First-principles data

According to DFT (r2SCAN), ZrAl₂ in P6/mmm has a lowest optical phonon at the zone centre (negative if imaginary) of 153.5 cm⁻¹.